Computed values

Calculations on BaNbO2N [#123] with r2SCAN shifted to the HSE06 gap yield a RI (long-wavelength limit) of 2.91, a high-frequency dielectric constant ε_∞ of 8.48, a refractive index n (λ = 589 nm) of 3.08, a long-wavelength birefringence of 1.039, an optical birefringence at 589 nm of 1.832 and a photon energy hν at the 1 per micron onset of direct absorption of 1.24 eV. With r2SCAN, we obtain for La2Pt4GaSn3 [#115] a bare Drude plasma energy of 4.17 eV, a lowest principal unscreened plasma frequency of 2.33 eV, a lowest plasmon energy of 12.96 eV, a plasmonic FOM (−Re ε/Im ε) at 633 nm of 0.18, a solar absorptance of an opaque sample of 42 % and a T_lum (film thickness 10 nm) of 35 %. With r2SCAN+rVV10, we obtain for Ba2CdBiAs [Cmc21] a bismuth 6p occupation number per atom of 4.8, an occupied Bi 6p band center relative to the valence band maximum of -1.42 eV, an arsenic 4s occupation number per atom of 1.8, an occupied As 4s band center relative to the valence band maximum of -9.95 eV, an arsenic 4p occupation number per atom of 4.8 and an occupied As 4p band center relative to the valence band maximum of -1.76 eV. With r2SCAN+rVV10, we obtain for C20H20N4O18Tb2 [#2] (remark: 4f levels left out) an energy above the convex hull of 126 meV atom⁻¹ and a ρ of 2.60 g cm⁻³. Calculations on Cu15InAl4 [P4/mmm] with r2SCAN yield a mean Cu Bader volume of 13.6 Å3, a mean In Bader volume of 15.8 Å3 and a mean Al Bader volume of 7.4 Å3. With r2SCAN, we obtain for Zr2ZnC [#166] an ε′(633 nm) of 2.3 and a dielectric loss factor ε″ at 633 nm wavelength of 13. Calculations on V5Zn2 [#139] with r2SCAN yield a mean V Bader volume of 13.3 Å3 and a mean Zn Bader volume of 15.6 Å3. With r2SCAN, we obtain for Rb2PuO2F4 [#12] an E_form of -3.09 eV/atom.